With r2SCAN, we obtain for Sn2Cr (space group No. 180) (remark: not the ground state) a lowest zone-center optical phonon frequency (negative if imaginary) of 17.60 cm⁻¹.
With MACE-MPA-0 (machine-learned potential), we obtain for Heusler GaCo2Hf (ε = -3% along [111], all other strain components zero) a lowest zone-center optical phonon frequency (negative if imaginary) of 197.0 cm⁻¹.
Calculations on Ni3Pt (space group No. 166) (+4.5% shear deformation between [1-100] and [0001]) with PET-OMat-S (machine-learned potential) yield a lowest zone-center optical phonon frequency (negative if imaginary) of 63.13 cm⁻¹.
With PBEsol, we obtain for PbTe2 (space group I4/mcm) a lowest zone-center optical phonon frequency (negative if imaginary) of -34.19 cm⁻¹.
Calculations on ordered PtS0.5Se1.5 (space group No. 8) (pressurized to 4 GPa) with r2SCAN+D3(BJ) yield a lowest zone-center optical phonon frequency (negative if imaginary) of 97.84 cm⁻¹.
With HSE06, we obtain for Cd4K2Cs2AsP3 (space group No. 8) a lowest zone-center optical phonon frequency (negative if imaginary) of 41.05 cm⁻¹.
With HSE06, we obtain for AuTi5 (space group No. 65) a lowest zone-center optical phonon frequency (negative if imaginary) of 101.5 cm⁻¹.
With PBEsol, we obtain for MgNaAt3 (space group No. 194) (pressurized to 3 GPa) a lowest zone-center optical phonon frequency (negative if imaginary) of -63.25 cm⁻¹.
With r2SCAN, we obtain for PbSrF6 (space group No. 148) (in the unit cell of SrSnF6) a lowest zone-center optical phonon frequency (negative if imaginary) of 52.50 cm⁻¹.
With WC, we obtain for SnScMg2 (space group No. 123) a lowest zone-center optical phonon frequency (negative if imaginary) of 144.7 cm⁻¹.
With MACE-MPA-0 (machine-learned potential), we obtain for SnSc4C2Se (space group No. 187) a lowest zone-center optical phonon frequency (negative if imaginary) of 53.62 cm⁻¹.
With HSE06, we obtain for Ga3PtBa (space group No. 107) a lowest zone-center optical phonon frequency (negative if imaginary) of 74.74 cm⁻¹.
With MACE-MPA-0 (machine-learned potential), we obtain for Co2LaB2 (space group No. 139) (biaxially strained by -2% in the (001) plane) a lowest zone-center optical phonon frequency (negative if imaginary) of 128.1 cm⁻¹.
With PBEsol, we obtain for B4NP2As (space group No. 8) a lowest zone-center optical phonon frequency (negative if imaginary) of 174.3 cm⁻¹.
Calculations on SnMn3Ge2 (space group No. 191) with r2SCAN yield a lowest zone-center optical phonon frequency (negative if imaginary) of 93.32 cm⁻¹.
Calculations on Al2In3P2As3 (space group No. 44) with r2SCAN yield a lowest zone-center optical phonon frequency (negative if imaginary) of 48.23 cm⁻¹.